DFT results

We ran PET-OMat-S (machine-learned potential) on KNaCu<sub>2</sub>S<sub>2</sub> in Pmma (Cm ordering, 57% unlike pairs) and found that its formation energy from the elements is -0.67 eV atom⁻¹.
We ran OFR2 on Zr<sub>2</sub>WRu<sub>3</sub>Si<sub>3</sub> in Amm2 (remark: doubtful: it includes the strain energy of another functional's geometry) and found that its formation energy from the elements is -0.70 eV atom⁻¹.
When PbCd<sub>3</sub>S<sub>4</sub> in Pm (biaxially strained by +1.5% in the (001) plane) is calculated with GGA-PBEsol, the directionally averaged hole effective mass (harmonic mean) is 0.854 m₀, the strain energy is 2.219 meV/atom and the mean in-plane stress (negative in compression) is 0.941 GPa.
When BeCu<sub>2</sub>GeTe<sub>4</sub> in I-4 is calculated with PET-OMAD-S+D3(BJ) (machine-learned potential), the G<sub>VRH</sub> is 27.30 GPa, the Young's modulus E in the Hill approximation is 71.56 GPa, the elastic constant C<sub>11</sub> is 86.52 GPa, the elastic constant C<sub>12</sub> is 52.06 GPa, the elastic constant C<sub>13</sub> is 51.45 GPa and the elastic constant C<sub>33</sub> is 84.10 GPa.